First-principles data

Calculations on a substitutional S impurity at the As site (SAs) (site 2 of 2) in orthorhombic ordered InP0.4As0.6 (space group F222) (1 of 9 replaced) with LDA yield a calculated energy gap between occupied and unoccupied states of 0.000 eV. With r²SCAN, we obtain for Sc substituting for Ti (site 1 of 2) in TaTi3C4 (space group Cmmm) (1 in 12) a density of states N(E) averaged over approximately E_F ± 0.4 eV of 0.198 states/eV per atom. With HISS, we obtain for a thin (100)-oriented layer of Zn2BeTe3 (~8 Å slab cut parallel to {110} of the cubic parent structure, with S occupying the outermost Te sites) an ionization potential of 6.17 eV. With r2SCAN+D4, we obtain for a neutral Cd vacancy (VCd) (site 3 of 3) in monoclinic Zn2Cd3MgO6 (space group Pm) (24 atoms/cell) a total spin moment per cell of 1.992 Bohr magnetons and a maximum local spin moment of 0.615 Bohr magnetons. With PBEsol+DMFT, we obtain for a neutral Si-on-Mn antisite (Si_Mn) in tetragonal VMnYSi2 (space group I-4m2) (25 atoms/cell) a long-time d-shell moment in the paramagnet (maximum over sites) of 1.957 Bohr magnetons and a largest unscreened (instantaneous) d-shell local moment of 2.668 Bohr magnetons. Calculations on rhombohedral Mo2Ta5(0001) (space group R-3m) (13.0-Å-thick slab) with HSE yield a density of states N(E) averaged over approximately E_F ± 0.2 eV of 0.926 states/eV per atom. Calculations on a neutral N vacancy (VN) (next to 6 Zr) in trigonal ordered Hf0.5Zr1.5N (space group P-3m1) (36 atoms/cell) with GGA-PBEsol yield a density of states N(E) averaged over approximately E_F ± 0.4 eV of 0.741 states/eV per atom. With LDA, we obtain for orthorhombic SnAg3(100) (space group Imm2) (7.8-Å-thick slab) a density of states N(E) averaged over approximately E_F ± 0.2 eV of 0.344 states/eV per atom. With HSE, we obtain for a substitutional Hf impurity at the Ca site (HfCa) in tetragonal calcium wolframate (10% Hf substitution) (remark: doubtful: differences from other cells or methods may come from unequal k-meshes, smearings or other settings) a maximum local spin moment of 0.195 Bohr magnetons. Calculations on the (10-10) surface of TiMn2O6 (space group P-31m) (16.5 Å film) with PBEsol+U (remark: not the ground state; doubtful: it includes the strain energy of another functional's geometry) yield a γ_surf of 2.25 J/m2. Calculations on a neutral Pt-on-Si antisite (PtSi) in tetragonal GaPtSi (space group P4/nmm) (24 atoms/cell) with MS-B86bl yield a density of states N(E) averaged over approximately E_F ± 0.4 eV of 0.365 states/eV per atom. Calculations on tetragonal MoTaO4(110) (space group I41md) (9.7-Å-thick slab) with PET-OMAD-S (machine-learned potential) yield a γ_surf of 1.44 J/m2. Calculations on a neutral Li-on-Si antisite in Li2BaSiTe4 (space group I-42m) (32-atom cell) with LDA (remark: doubtful: the moment doesn't fit the electron count, so bands are partly filled on this k-mesh) yield a total spin moment per cell of 1.427 Bohr magnetons and a maximum local spin moment of 0.094 Bohr magnetons. With HSE, we obtain for monoclinic Zn9Sc2Ca(100) (space group C2/m) (12.8-Å-thick slab) a density of states N(E) averaged over approximately E_F ± 0.2 eV of 0.428 states/eV per atom. Calculations on a substitutional Cu impurity at the Mn site (CuMn) in cubic Mn4MoTi (space group F-43m) (1 of 16 replaced) with optB86b-vdW yield a density of states N(E) averaged over approximately E_F ± 0.4 eV of 1.351 states/eV per atom. With r²SCAN, we obtain for orthorhombic Ga5Cd3Mg (space group Fmm2) a calculated band gap E_g of 0.00 eV.